Ba2GeTe4 (space group P21/m)
functional: DFT-HSE06
energy of formation: -1.2 eV per atom

Al₂In₄N₄SbP (space group No. 8)
functional: DFT-r2SCAN
energy of formation: -0.3 eV per atom

Be8Hf3Zr (space group Fmmm)
functional: PET-OMAD-S (machine-learned potential)
energy of formation: -0.2 eV per atom

Nb₃CN₂ (space group No. 71)
functional: DFT-PBEsol
energy of formation: -1.0 eV per atom

BaSr₂CaZr₂Ti₂O₁₂ (space group No. 160)
functional: LAK
remark: doubtful: it includes the strain energy of another functional's geometry
energy of formation: -3.5 eV per atom

AgInSeTe (space group No. 9)
functional: DFT-HSE06
energy of formation: -0.5 eV per atom

Ti2Co3NiSi3Ge (space group P1)
functional: PET-OMat-S (machine-learned potential)
energy of formation: -0.5 eV per atom

VReMoO₈ (space group No. 156)
functional: rev-vdW-DF2
energy of formation: -2.0 eV per atom

Zn₄SnSiGe₂P₈ (space group No. 8)
functional: DFT-r2SCAN
energy of formation: -0.2 eV per atom

Ba3LaSr4Zn2 (space group Amm2)
functional: SevenNet-l3i5 (machine-learned potential)
energy of formation: -0.1 eV per atom

Ba₃SrS₂H₄ (space group No. 8)
functional: DFT-PBEsol
energy of formation: -1.2 eV per atom

La₃Y₃P₂As₄ (space group No. 5)
functional: PET-OMat-S (machine-learned potential)
energy of formation: -1.6 eV per atom

Co3Si (space group Pmmn)
functional: DFT-HSE06
remark: doubtful: it includes the strain energy of another functional's geometry
energy of formation: -0.1 eV per atom

ScZrS (space group No. 129)
functional: DFT-HSE06
remark: doubtful: it includes the strain energy of another functional's geometry
energy of formation: -1.3 eV per atom

SrO2 (space group Immm)
functional: r²SCAN+rVV10
energy of formation: -2.1 eV per atom
observed: SrO2 (I4/mmm): formation enthalpy -641.42 kJ/mol (298 K)

SiGe (space group P21)
functional: mBEEF
remark: doubtful: it includes the strain energy of another functional's geometry
energy of formation: 0.2 eV per atom

SrHg₂InSb (space group No. 12)
functional: PET-OMAD-S (machine-learned potential)
energy of formation: -0.4 eV per atom

TiPtGa (space group No. 194)
functional: TM
remark: doubtful: it includes the strain energy of another functional's geometry
energy of formation: -0.9 eV per atom

tetragonal YNbO4 (space group I41/a)
functional: DFT (LDA)
remark: doubtful: it includes the strain energy of another functional's geometry
energy of formation: -3.6 eV per atom

RhPd₂Cu₅ (space group No. 139)
functional: DFT-r2SCAN
energy of formation: 0.0 eV per atom

AuCu₅ (space group No. 65)
functional: PET-OMat-S (machine-learned potential)
energy of formation: 0.0 eV per atom

Mg₂Hg₄SeS₅ (space group No. 1)
functional: DFT-PBEsol
energy of formation: -0.6 eV per atom

Sc₆Se₂S₃ (space group No. 12)
functional: DFT-HSE06
remark: doubtful: it includes the strain energy of another functional's geometry
energy of formation: -1.8 eV per atom

RuIn₃ (space group No. 136)
functional: vdW-DF3-opt2
remark: doubtful: it includes the strain energy of another functional's geometry
energy of formation: -0.1 eV per atom

Fe₅Ni₇ (space group No. 12)
functional: MACE-MPA-0 (machine-learned potential)
energy of formation: 0.0 eV per atom

Ba3Ga2 (space group C2/c)
functional: optPBE-vdW
remark: doubtful: it includes the strain energy of another functional's geometry
energy of formation: -0.4 eV per atom

AgSb₂Te₄ (space group No. 166), 2D sheet, 1 layer
functional: DFT-r2SCAN
remark: doubtful: it includes the strain energy of another functional's geometry
energy of formation: -0.1 eV per atom

LaPtAlSi2 (space group I4mm)
functional: rev-vdW-DF2
remark: doubtful: it includes the strain energy of another functional's geometry
energy of formation: -0.8 eV per atom

BaAu₂SnS₄ (space group No. 23)
functional: PET-OMat-S (machine-learned potential)
energy of formation: -0.8 eV per atom

Au3TaSe3S (space group R3m)
functional: WC
remark: doubtful: it includes the strain energy of another functional's geometry
energy of formation: -0.3 eV per atom

Ba₄Sr₃Ca₂ (space group No. 12)
functional: DFT-r2SCAN
energy of formation: 0.0 eV per atom

Mg₂Zn₃SSe₄ (space group No. 160)
functional: DFT-HSE06
energy of formation: -1.1 eV per atom